1. EuN2Sn [P3m1]: GGA-PBEsol magnetic moment 1.6 μB per atom